Relaxed structures from a DFT study of a free-standing 3.11 nm thick (110) film of CuAl2 (I4/mcm); 29 atomic layers, both faces Al-terminated and cut 1.35 Å above the next Al layer, with 4.9 O atoms/nm² adsorbed in an ordered layer on the top face

They can include metastable forms, forms that only their symmetry keeps from distorting, and reference structures, such as a clean host or a free molecule. Many lattices were held, and may come from another functional.

A film (30 Al, 14 Cu and 1 O atoms), relaxed in PBEsol:
45
Lattice="4.7938 0 0 2.3969 4.2391 0 0 0 44.7" pbc="T T F"
Al 2.393 0.761 7.49
Al 2.391 3.505 7.488
Al 4.791 2.127 8.736
Cu 1.195 0.008 9.64
Cu 3.591 0.009 9.64
Al 2.393 2.129 10.357
Al 4.792 0.782 11.745
Al 4.792 3.474 11.747
Al 2.395 2.131 13.075
Cu 1.196 0.01 13.859
Cu 3.594 0.011 13.857
Al 4.792 2.131 14.631
Al 2.39 0.78 15.98
Al 2.39 3.477 15.98
Al 4.782 2.13 17.324
Cu 1.188 0.011 18.1
Cu 3.585 0.01 18.098
Al 2.386 2.131 18.873
Al 4.785 0.784 20.222
Al 4.785 3.48 20.224
Al 2.393 2.133 21.569
Cu 1.193 0.014 22.347
Cu 3.591 0.014 22.344
Al 4.79 2.133 23.12
Al 2.39 0.786 24.468
Al 2.39 3.485 24.467
Al 4.786 2.134 25.811
Cu 1.191 0.017 26.594
Cu 3.587 0.015 26.585
Al 2.391 2.136 27.353
Al 4.784 0.793 28.704
Al 4.785 3.487 28.707
Al 2.397 2.141 30.059
Cu 1.196 0.025 30.832
Cu 3.593 0.019 30.818
Al 4.792 2.142 31.63
Al 2.423 0.778 32.941
Al 2.429 3.469 32.927
Al 4.953 2.113 34.351
Cu 3.675 0.044 34.972
Cu 3.686 4.195 35.116
Al 2.48 2.134 36.276
Al 4.84 0.647 37.129
Al 4.881 3.262 37.112
O 6.575 3.308 37.753

A film (30 Al, 14 Cu and 1 O atoms), relaxed in PBEsol:
45
Lattice="4.7938 0 0 2.3969 4.2391 0 0 0 44.7" pbc="T T F"
Al 2.396 0.753 7.489
Al 2.394 3.498 7.49
Al 4.793 2.126 8.725
Cu 1.197 0.006 9.643
Cu 3.594 0.007 9.642
Al 2.395 2.126 10.358
Al 4.792 0.78 11.751
Al 4.792 3.475 11.751
Al 2.394 2.128 13.079
Cu 1.196 0.009 13.868
Cu 3.593 0.009 13.865
Al 4.792 2.128 14.643
Al 2.393 0.78 15.992
Al 2.392 3.478 15.993
Al 4.788 2.13 17.34
Cu 1.193 0.01 18.117
Cu 3.59 0.01 18.115
Al 2.391 2.13 18.89
Al 4.789 0.783 20.243
Al 4.789 3.478 20.243
Al 2.393 2.13 21.596
Cu 1.195 0.011 22.373
Cu 3.592 0.01 22.367
Al 4.79 2.13 23.146
Al 2.4 0.779 24.496
Al 2.397 3.48 24.495
Al 4.805 2.128 25.837
Cu 1.211 0.005 26.628
Cu 3.607 0.012 26.617
Al 2.407 2.128 27.39
Al 4.831 0.781 28.743
Al 4.834 3.472 28.743
Al 2.465 2.124 30.103
Cu 1.265 0.008 30.883
Cu 3.662 0 30.852
Al 4.862 2.123 31.64
Al 2.478 0.765 32.991
Al 2.486 3.477 32.99
Al 4.894 2.122 34.306
Cu 3.693 0.003 35.062
Cu 1.297 0 35.226
Al 2.496 2.121 35.831
Al 4.795 0.842 37.253
Al 4.995 3.397 37.253
O 6.098 4.234 38.296

A film (30 Al, 14 Cu and 1 O atoms), relaxed in PBEsol:
45
Lattice="4.7938 0 0 2.3969 4.2391 0 0 0 44.7" pbc="T T F"
Al 2.393 0.744 7.486
Al 2.393 3.488 7.486
Al 4.796 2.116 8.737
Cu 3.594 4.233 9.64
Cu 5.991 4.238 9.64
Al 2.395 2.116 10.354
Al 4.791 0.77 11.748
Al 4.791 3.462 11.748
Al 2.395 2.116 13.074
Cu 3.592 4.236 13.86
Cu 5.989 4.234 13.86
Al 4.79 2.116 14.631
Al 2.388 0.77 15.984
Al 2.388 3.462 15.984
Al 4.786 2.116 17.324
Cu 3.585 4.232 18.103
Cu 5.982 4.239 18.103
Al 2.382 2.116 18.873
Al 4.783 0.768 20.23
Al 4.783 3.464 20.23
Al 2.391 2.116 21.568
Cu 1.189 0 22.353
Cu 5.983 4.232 22.353
Al 4.783 2.116 23.123
Al 2.384 0.765 24.478
Al 2.384 3.466 24.478
Al 4.788 2.116 25.821
Cu 3.586 0.006 26.598
Cu 3.586 4.226 26.598
Al 2.382 2.116 27.372
Al 4.803 0.766 28.719
Al 4.803 3.466 28.719
Al 2.43 2.116 30.063
Cu 1.229 0.009 30.844
Cu 6.023 4.223 30.844
Al 4.824 2.116 31.597
Al 2.456 0.758 32.977
Al 2.456 3.474 32.977
Al 4.878 2.116 34.273
Cu 3.684 0.081 35.118
Cu 3.684 4.151 35.118
Al 2.337 2.116 35.944
Al 5.081 0.537 37.371
O 5.958 2.116 37.447
Al 5.081 3.694 37.371

A film (30 Al, 14 Cu and 1 O atoms), relaxed in r2SCAN:
45
Lattice="4.7938 0 0 2.3969 4.2391 0 0 0 44.7" pbc="T T F"
Al 2.394 0.751 7.507
Al 2.394 3.48 7.507
Al 4.791 2.116 8.752
Cu 3.592 4.235 9.648
Cu 5.989 4.236 9.648
Al 2.394 2.116 10.349
Al 4.789 0.77 11.752
Al 4.789 3.461 11.752
Al 2.391 2.116 13.077
Cu 3.589 4.235 13.862
Cu 5.986 4.236 13.862
Al 4.789 2.116 14.627
Al 2.388 0.769 15.984
Al 2.388 3.463 15.984
Al 4.788 2.116 17.326
Cu 3.588 4.233 18.103
Cu 5.985 4.238 18.103
Al 2.387 2.116 18.866
Al 4.787 0.767 20.227
Al 4.787 3.465 20.227
Al 2.393 2.116 21.573
Cu 3.591 4.237 22.351
Cu 5.988 4.234 22.351
Al 4.79 2.116 23.125
Al 2.388 0.765 24.475
Al 2.388 3.466 24.475
Al 4.791 2.116 25.824
Cu 3.591 0.003 26.595
Cu 3.591 4.228 26.595
Al 2.388 2.116 27.374
Al 4.803 0.766 28.717
Al 4.803 3.466 28.717
Al 2.427 2.116 30.065
Cu 1.225 0.007 30.841
Cu 6.019 4.225 30.841
Al 4.824 2.116 31.569
Al 2.439 0.755 32.981
Al 2.439 3.477 32.981
Al 4.842 2.116 34.236
Cu 3.668 0.1 35.126
Cu 3.668 4.132 35.126
Al 2.276 2.116 35.88
Al 0.359 0.509 37.424
O 5.947 2.116 37.397
Al 5.152 3.723 37.424

A film (30 Al, 14 Cu and 1 O atoms), relaxed in PBEsol:
45
Lattice="4.7938 0 0 2.3969 4.2391 0 0 0 44.7" pbc="T T F"
Al 2.409 0.744 7.49
Al 2.408 3.488 7.49
Al 4.805 2.116 8.725
Cu 3.607 4.236 9.641
Cu 6.004 4.236 9.646
Al 2.408 2.116 10.358
Al 4.806 0.769 11.751
Al 4.804 3.463 11.751
Al 2.408 2.116 13.079
Cu 3.607 4.236 13.866
Cu 6.004 4.236 13.866
Al 4.805 2.116 14.642
Al 2.409 0.768 15.99
Al 2.408 3.464 15.99
Al 4.805 2.116 17.338
Cu 3.607 4.236 18.107
Cu 6.004 4.236 18.114
Al 2.408 2.116 18.884
Al 4.806 0.77 20.236
Al 4.804 3.462 20.236
Al 2.408 2.116 21.588
Cu 3.607 4.236 22.359
Cu 6.004 4.236 22.361
Al 4.805 2.116 23.134
Al 2.408 0.767 24.484
Al 2.409 3.465 24.484
Al 4.805 2.116 25.822
Cu 3.607 4.236 26.6
Cu 6.004 4.236 26.614
Al 2.408 2.116 27.373
Al 4.807 0.772 28.726
Al 4.803 3.461 28.726
Al 2.408 2.116 30.084
Cu 3.607 4.236 30.832
Cu 6.004 4.236 30.862
Al 4.805 2.116 31.618
Al 2.413 0.76 32.969
Al 2.404 3.472 32.969
Al 4.805 2.116 34.282
Cu 3.607 4.236 35.038
Cu 6.004 4.236 35.203
Al 2.408 2.116 35.804
Al 4.906 0.839 37.23
Al 4.705 3.394 37.23
O 3.607 4.236 38.272

A film (30 Al, 14 Cu and 1 O atoms), relaxed in r2SCAN:
45
Lattice="4.7938 0 0 2.3969 4.2391 0 0 0 44.7" pbc="T T F"
Al 2.41 0.753 7.506
Al 2.407 3.48 7.506
Al 4.805 2.116 8.752
Cu 3.607 4.236 9.646
Cu 6.004 4.236 9.649
Al 2.408 2.116 10.35
Al 4.806 0.772 11.753
Al 4.805 3.46 11.753
Al 2.408 2.116 13.08
Cu 3.607 4.236 13.864
Cu 6.004 4.236 13.866
Al 4.805 2.116 14.633
Al 2.408 0.768 15.988
Al 2.409 3.464 15.988
Al 4.805 2.116 17.336
Cu 3.607 4.236 18.109
Cu 6.004 4.236 18.111
Al 2.408 2.116 18.876
Al 4.806 0.767 20.234
Al 4.805 3.465 20.234
Al 2.408 2.116 21.585
Cu 3.607 4.236 22.355
Cu 6.004 4.236 22.362
Al 4.805 2.116 23.133
Al 2.407 0.765 24.483
Al 2.41 3.468 24.483
Al 4.805 2.116 25.83
Cu 3.607 4.236 26.6
Cu 6.004 4.236 26.612
Al 2.408 2.116 27.376
Al 4.807 0.77 28.727
Al 4.804 3.462 28.727
Al 2.408 2.116 30.087
Cu 3.607 4.236 30.834
Cu 6.004 4.236 30.864
Al 4.805 2.116 31.606
Al 2.413 0.755 32.971
Al 2.404 3.477 32.971
Al 4.805 2.116 34.272
Cu 3.607 4.236 35.038
Cu 6.004 4.236 35.231
Al 2.408 2.116 35.74
Al 4.935 0.855 37.233
Al 4.675 3.377 37.233
O 3.607 4.236 38.274
